DFT results

| Formula | Space group | Case | Method | Remark | Result |
|---|---|---|---|---|---|
| LaSc6GaN8 | #12 | - | r2SCAN meta-GGA | - | E_form -1.75 eV/atom |
| MnFe2PdNi2 | #47 | at 1.5 gigapascals | DFT (PBEsol) | - | magnetization M 0.00 μB per atom |
| delafossite LaCuO2 | R-3m | +1.5% biaxial strain in the (11-20) plane | HSE06 hybrid DFT | doubtful | hole effective mass (harmonic mean over directions) 2.776 mₑ |
| ζ-MnZn13 | - | - | MACE-MPA-0 (machine-learned potential) | - | mean atomic volume 14.9 Å³/atom |
| YCo | #63 | -3% uniaxial deformation along [100], cell otherwise fixed | r2SCAN meta-GGA | - | electronic density of states near the Fermi level (within about 0.2 eV) 0.876 states/eV per atom; mean carrier speed at the Fermi energy 1.857 10⁵ m/s; energy relative to the unstrained structure 6.208 meV per atom; stress along the uniaxial loading direction (positive for tension) -3.352 GPa |
| HfNb2Cu | #123 | - | WC | - | electronic density of states near the Fermi level (within about 0.2 eV) 0.904 states/eV per atom |
| TaNbInC | #164 | - | DFT-LDA | - | electronic density of states near the Fermi level (within about 0.2 eV) 0.437 states/eV per atom |
| Hf2PtS6 | #148 | at 2 gigapascals | OFR2 | - | calculated bandgap 1.28 eV |